{"compound": "trigonal scandium indium nitride (Sc2InN3)", "space_group": "P-3m1, no. 164", "system": "-0.5% uniaxial strain parallel to [0001]", "method": "GW (G0W0 from r²SCAN)", "computed band gap [eV]": 2.11}